Simulation summary

RPBE ΔSCF on r²SCAN+rVV10 geometries gives a Si atom (in SiH2; bonded to 2 H, and to 3 Co of the surface) of the adsorbed product of the step SiH2Cl* → SiH2* + Cl* (earlier: SiH2Cl2 dissociates at its bond to Cl) on bare Co(0001) surface (coverage = 1.19/nm2) (remark: its lab check passed, but had no case like this; the product may have lower forms) a Si 2p3/2 core-level binding energy relative to EF (calibrated against one experimental peak) of 99.26 eV.

rev-vdW-DF2//r²SCAN+rVV10 predicts that the etch step (*Ge)3Ge(CH3) + HCl(g) → (*Ge)2GeCl(CH3) + *GeH (HCl breaking the Ge-Ge back bond) on Ge(111) with one H on each top Ge atom (1.25 nm^2 surface supercell) (remark: r2SCAN+rVV10 missed its lab check on barriers; a lower path may exist) has a reaction barrier with respect to the adsorbed reactant of 1.65 eV, an energy of the transition state relative to the isolated reactants of 1.49 eV, a reverse activation energy of 1.02 eV and an Ea,overall (largest rise from any state to a later one) of 1.65 eV.

RPBE predicts that interfacial Hf in the Mo(110)/Al2O3(0001) coincidence interface (alpha polymorph of Al2O3, Al-terminated) (area per solute 0.77 nm², supercell with 11:4 surface cells, rotation angle 7.1°, in-plane strains in Al2O3 of 2.4% and -3.9%) (remark: not checked against measurements; an idealized interface, with no sites tried inside the Al2O3; the cell's two interfaces act on each other across the thin layer) has an E_seg at the most favorable segregation site, relative to a substitutional site in bulk Mo (negative if bound) of -1.87 eV.

r²SCAN + T-matrix and Boltzmann transport predicts that Ru_i in diamond cubic silicon (charge state 0, 2 unpaired spins, defect concentration 1e20 cm⁻³) (remark: this method missed its lab check; leaves out scattering by the defect's spin or reorientation) has a mode-averaged phonon-defect scattering rate at 1 THz with only the interatomic force constants (IFCs) perturbed of 0.0093 ns⁻¹, a mode-averaged phonon-defect scattering rate at 1.5 THz with only the interatomic force constants (IFCs) perturbed of 0.047 ns⁻¹, a mode-averaged phonon-defect scattering rate at 2 THz with only the interatomic force constants (IFCs) perturbed of 0.17 ns⁻¹, a mode-averaged phonon-defect scattering rate at 3 THz with only the interatomic force constants (IFCs) perturbed of 2.8 ns⁻¹, a mode-averaged phonon-defect scattering rate at 4 THz with only the interatomic force constants (IFCs) perturbed of 35 ns⁻¹ and a mode-averaged phonon-defect scattering rate at 6 THz with only the interatomic force constants (IFCs) perturbed of 51 ns⁻¹.

HSE06 on r²SCAN geometries predicts that an O atom (bonded to 2 Ga and 1 Zn; 3.22 Å from the defect) at an O vacancy (charge +2; the missing O was bonded to 2 Ga and 2 Zn; nearest metals Ga at 2.2 Å, Ga at 2.4 Å, Zn at 2.5 Å, Zn at 2.8 Å and Ga at 3.4 Å) in a-GaZnO (Ga:Zn = 5:1) (remark: such values missed their lab check; a learned potential made the glass) has a C_Q(¹⁷O) of 4.96 MHz.

LC-ωPBE-D3(BJ)/SMD//B3LYP-D4 predicts that the aqueous-phase reaction between H2O and Zr(OH)(OSiH3)3 forming SiH3(OH) and Zr(OH)2(OSiH3)2 (1 M undissociated species in pure water, implicit solvent only) (remark: checked against only a few measurements) has a reaction free energy at 25 °C of 20.7 kJ mol⁻¹.

HSE06 ΔSCF on r²SCAN+rVV10 geometries predicts that a surface Ga atom (bonded to 3 O, and to O of the adsorbate; 0.4 Å below the adsorbate-free surface's top heavy atom) beside intact adsorbed acetic acid on clean (010) surface of β-Ga2O3 (coverage = 0.73/nm2) (remark: its lab check passed, but had no case like this; the surface is metastable, as it has a lower form; its calibration, in a metal, may not carry over; at best metastable, as a reacted form is lower; a bond of the surface opens) has a Ga 2p3/2 core-level binding energy (CLBE, from the surface's pre-adsorption vacuum level, aligned to one measured peak) of 1123.45 eV.

rev-vdW-DF2 gives the band of the O-H stretch of hydrogen-bonded OH bonded to two Hf (the highest in wavenumber of 3 such; one mode per cell) at the reacting site after the step O-H* + TiCl4 → O-TiCl3* + HCl on OH-covered monoclinic HfO2(-111) (2.3 terminal OH nm⁻², 2.3 bridging OH nm⁻²) (supercell cross-section 1.3 nm²) (remark: not checked against measurements; the product may have lower forms) a per-cell infrared absorption intensity for light polarized normal to the surface of 40 km/mol.

HSE06 hybrid DFT predicts that the Si_Al–Ti_Al center in wurtzite aluminum nitride (charge 0, spin 1, about C1 symmetry, nucleus: Al with 4 N at 1.83 to 1.91 Å, 3.14 Å from the atom with the most spin) (remark: the isotropic part lacks core polarization) has a ²⁷Al principal hyperfine constant Aii (smallest in magnitude) of 6.29 MHz, a ²⁷Al principal hyperfine constant Aii (middle in magnitude) of 6.68 MHz and a largest-magnitude principal value of the ²⁷Al hyperfine tensor of 8.44 MHz.

LC-ωPBE-D3(BJ)/SMD//B3LYP-D4 with no outer waters predicts that the aqueous conversion of [Ba(C6H6O7)(H2O)8] (distorted bicapped square antiprismatic, singlet, ligand bound by 1 alcohol OH and 1 carboxyl O, protonated at carboxyl O and coordinated alcohol O) to [Ba(C6H6O7)(H2O)7] (capped square antiprismatic, singlet, ligand bound by 2 carboxyl O, protonated at alcohol O and carboxyl O) (balanced by liquid water; ligand, in any protonation state: citrate) (remark: not checked against measurements) has a standard Gibbs free energy change at 25 °C of -25.6 kJ mol⁻¹.

HSE06 on r²SCAN+rVV10 geometries gives polar orthorhombic (Pca21) ZrO2 with Sr on 3.12% of the cation sites and Ta on 6.25% of the cation sites (stress-free, one quasi-random Zr29Ta2SrO64 cell, uniform polarization reversal with oxygen crossing the cation planes, through Pbcm) a calculated electronic band gap (at the transition state) of 5.2 eV.

RPBE-D3//r²SCAN+rVV10 predicts that TaCl5 adsorbed on hydroxylated wurtzite ZnO(10-10), with 3.0 terminal OH, 3.0 bridging OH and 3.0 H2O per nm² (undissociated, 0.75 molecules/nm²) (remark: not checked against measurements; a bond of the surface opens) has an E_ads (negative for stable adsorption) of -2.16 eV.

HSE06 on r²SCAN geometries gives an O atom (bonded to 2 In, 1 Ga and 1 Zn at 1.89 to 2.21 Å) in amorphous In-Ga-Zn oxide (In:Ga:Zn = 3:2:1) (defect-free, quenched sample 7) (remark: such values missed their lab check; a learned potential made the glass) a C_Q(¹⁷O) of -1.99 MHz.

r²SCAN-D4/SMD//B3LYP-D4 predicts that the cleavage of the Ga–N bond by H3PO4 in water for the GaCl2(H2O)-NH2 cluster model of GaN (plus 3 explicit H2O, etchant conc. 1 M, route beginning with attachment of the incoming group to the metal) (remark: this method missed its lab check; the metal has fewer neighbors than in many solids, so may react far more easily than its film; the metal may hold too few waters; ωB97M-V's barriers on metals are below measured ones) has an effective activation Gibbs energy at 25 °C (maximum rise above the lowest preceding minimum, reactants included) of 44.9 kJ mol⁻¹ and a log10 of the per-bond transition state theory rate in s⁻¹ at 25 °C in 1 M etchant of 4.9.

LAK with a full core hole on r²SCAN geometries predicts that an O atom (neighbours Ga at 1.87 Å (which has 4 O), Ga at 1.88 Å (4 O), Ga at 1.90 Å (4 O)) in a-InGaO (In:Ga = 1:5) (1 eV broadening applied, energies calibrated with the experimental ZnO peak, for defect-free quenched realization 3 after reorganising to a lower-energy structure) (remark: such values missed their lab check; a learned potential made the glass) has an O K-edge onset energy (σ = 0.25 Mb) of 533.05 eV, an O K-edge absorption centroid position in the 528–548 eV window of 538.65 eV, an O K-edge XANES peak energy (peak 1 of 3) of 534.6 eV, an O K-edge photoabsorption peak location (no. 2 of 3) of 536.3 eV and an E_peak (O K-edge absorption, peak 3 of 3) of 538.2 eV.

HSE06 hybrid DFT predicts that W on Si's site in Si2ON2 in Cmc21 (with the pure elements as reservoirs) (remark: a hybrid suits this metal reservoir poorly; not checked against measurements) has a formation energy E_f of the defect with charge -4 for a Fermi level at the top of the valence band of 27.20 eV.

LAK on r²SCAN geometries gives a Ga atom (bonded to 4 O; 4.00 Å from the defect) at an O vacancy with one H 2.5 Å away (charge +1; as H on metal; the missing O was bonded to 3 Ga; the metals nearest to the vacant site are Ga at 1.8 Å, Ga at 2.2 Å, Ga at 2.3 Å, Zn at 2.8 Å and Ga at 3.1 Å) in amorphous In-Ga-Zn oxide (In:Ga:Zn = 1:4:1) (remark: such values missed their lab check; a learned potential made the glass) a nuclear quadrupole coupling constant C_Q of ⁷¹Ga of 15.8 MHz.

r²SCAN on HSE06 geometries gives the S_As–V_Ga center in cubic gallium arsenide (charge 0, spin 1, about Cs symmetry, nucleus: As with 3 Ga at 2.44 to 2.47 Å, 3.61 Å from the atom with the most spin) (remark: the ground state is unsure) a ⁷⁵As NQCC of 42.2 MHz and a spin density integrated over the atom's Voronoi cell of 0.253 electrons.

r²SCAN+rVV10 predicts that the etch step ClF3(g) → ClF2 (on 3 La) + F (on 3 La), with the surface's La-O, La-O, La-O and O-O formed, and La-O parted (ClF3 breaking its Cl-F bond) on hexagonal La2O3(0001) surface, bare (supercell cross-section 1.20 nm²) has a calculated thin-slab bandgap (before the etch step, surface states included) of 4.46 eV.

HSE06 hybrid DFT predicts that a Si atom (bonded to 1 H at 1.50 Å, 2 O at 1.63 to 1.65 Å and 1 Si at 2.41 Å; bonded to the added H; 0.4 Å into the amorphous SiO2 from the Si/SiO2 interface at the channel's upper face) at interstitial H (charge -1; 1.4 Å into the amorphous SiO2 from the Si/SiO2 interface at the channel's upper face) in a stack of HfO2-on-SiO2 dielectric stack on the (001) surface of silicon (remark: one small model of the interface) has a ground-state Si partial charge from intrinsic atomic orbitals of 1.13 e.

rev-vdW-DF2 gives Hf(CH3O)(MeCp)2(CH3) adsorbed on Hf/N-terminated HfN(100) (remark: this method missed its lab check) an adsorption energy (negative values indicate binding) of -2.26 eV and an E_f (vs. Hf(s), CH4(g), H2O(g), H2(g)) of 9.02 eV.

binary-encounter-Bethe (BEB) theory on G0W0 levels//ωB97X-D3(BJ) predicts that gaseous Nb(CF3)Cl4 (name: tetrachloro(trifluoromethyl)niobium) (remark: not checked against measurements) has a maximum total electron ionization cross section σ_max of 22.0 Å² and an E(σ_max) for electron-impact ionization of 82 eV.

ωB97M-V//r²SCAN+rVV10 predicts that the ligand transfer F* + Si(CH3)4 → CH3* + SiF(CH3)3, which hands CH3 to a top Zr atom (originally bonded to 6 F) on ZrF4 in amorphous form (1.39 nm^2 surface supercell) (remark: r2SCAN+rVV10 missed its lab check on barriers; one site of one small amorphous model) has a reaction barrier with respect to the adsorbed reactant of 1.57 eV, an energy of the transition state relative to the isolated reactants of 1.08 eV, a reverse barrier from the adsorbed products of 1.28 eV and an overall activation energy with desorption included, taken as the largest climb from any state to a later one of 1.57 eV.

rev-vdW-DF2 gives HCOOH adsorbed on Ru(0001) with an O precoverage of 9.8 nm⁻² (cell cross-section 1.02 nm^2) a shortest O-Ru distance (adsorbate O, surface Ru) of 2.15 angstrom, a max. O-C bond length (adsorbate) of 1.31 angstrom, an intramolecular C–H bond length of the adsorbed species of 1.10 angstrom and an intramolecular O–H bond length of the adsorbed species of 1.01 angstrom.

harmonic transition-state theory on r²SCAN+rVV10//rev-vdW-DF2 gives the reaction MoH2Cp2* → MoH2(cyclo[CCHCHCHCH])(Cp)* + H* on Mo(321) (remark: the same calculation in rev-vdW-DF2 missed its lab check on barriers; an adsorbate's ring lies on the surface, and has nearly left its metal; it probably has a faster way to split) a log10 of the forward rate coefficient in s⁻¹ at 200 °C of 9.0, a log10 of the forward rate coefficient in s⁻¹ at 300 °C of 9.5, a log10 of the forward rate coefficient in s⁻¹ at 400 °C of 9.8 and a log10(k_rev/s⁻¹) at 300 °C, per site at unit coverages of -5.6.

ωB97X-D3(BJ) gives the product adduct in the gas-phase ligand-exchange reaction of GaF3 with SiH2I2 to give GaF2I and SiH2FI (singlet spin state) a Si–F separation for the bond created by the reaction of 1.61 angstrom and a Mayer bond order for the silicon–fluorine bond established in the course of the reaction of 1.06.

optB86b-vdW on r²SCAN geometries gives dissolved Nb in nickel monosilicide (NiSi) in Pnma (rich limits from the elemental reference phases or the onset of spontaneous vacancy formation, neglecting secondary compound phases) (remark: not checked against measurements; this route is in doubt) a Q_int (equilibrium, Ni-rich, from the most stable site) of 3.96 eV and a Q_int (equilibrium, Si-rich, from the most stable site) of 3.96 eV.

r²SCAN+rVV10 gives the reaction Hf-N + H2 → Hf-H + H-N of one molecule with one Hf-N bond in amorphous Hf2Si2O5N2 network (transition state for one representative 2.46 Å Hf–N bond, attacked Hf coordinated by 5 O and 3 N, leaving N by 1 Si and 3 Hf at 94°, 94° and 127° to that bond) (remark: a learned potential made the glass; a higher saddle may lie on the way) a Hf(attacked)–N(leaving) distance of 3.06 angstrom, a r(Hf_attacked–H_mol) for the molecule's attacking atom of 1.82 angstrom, a distance between the attacking H of the molecule and the transferred H of 1.07 angstrom and a distance d(N–H) between the leaving and transferred atoms of 1.20 angstrom.

r²SCAN+rVV10//rev-vdW-DF2 predicts that the surface reaction Si3H8_ad → SiH3SiH2SiH2_ad + H_ad on Si-terminated NbSi2(10-12) in the presence of 9.1 coadsorbed Cl per nm² (cell cross-section 1.53 nm^2) (remark: the same calculation in rev-vdW-DF2 missed its lab check on clean surfaces' barriers; the layer has a lower arrangement that the search missed; the surface itself rearranges; the layer rearranges into a higher form than its reference, and a lower one may exist; the search may have missed a lower arrangement of the layer; may include a further rebuilding of the surface; the barrier may be far too high, as the top wasn't joined to the reactant; getting through the layer probably has a higher barrier; no saddle, as the path falls straight to the products; further bonds break past the saddle) has a maximum energy along the proposed reaction path, relative to the gas-phase reactant of 0.19 eV.

r2SCAN meta-GGA gives cubic SrTiO3 (Pm-3m) with La on 3.7% of the Sr sites (6.2×10²⁰ cm⁻³) (periodic array of neutral dopants, at the undoped r2SCAN lattice, no spin-orbit coupling) (remark: the same calculation in HSE06 missed its lab check; forms that distort the whole host were lower) a calculated doping-induced change in the separation of the host-like conduction and valence band edges of 0.071 eV.

r2SCAN meta-GGA gives an O atom (bonded to 3 In and 1 Zn; 2.83 Å from the defect) at interstitial H (charge -1; as a hydroxyl; nearest metals In at 2.3 Å, Zn at 2.3 Å, Zn at 2.6 Å, In at 2.7 Å and In at 2.8 Å) in amorphous In-Ga-Zn oxide (In:Ga:Zn = 3:1:1) (remark: such values missed their lab check; a learned potential made the glass; it may ionize in a larger cell; metals trap two of the electrons, and in HSE06 such forms are almost never as stable as charge +1) a C_Q(¹⁷O) of 2.57 MHz and a η (EFG) of 0.82.

r²SCAN+rVV10 gives the reaction Sr-O + NH3 → Sr-NH2 + H-O of one molecule with one Sr-O bond in amorphous SrTiO3 network (at one 2.79 Å bond picked as typical, with the attacked Sr bonded to 8 O, and the leaving O to 3 Ti and 2 Sr at angles of 75°, 83°, 88° and 161° to the bond, with the molecule beside it, before it reacts) (remark: a learned potential made the glass; other bonds change too) a Sr(attacked)–O(leaving) distance of 2.84 angstrom, a Sr···N separation of the attacked centre and the guest molecule's N of 3.19 angstrom, a N–H distance (N from the molecule, H the transferred atom) of 1.03 angstrom and a distance d(O–H) between the leaving and transferred atoms of 2.21 angstrom.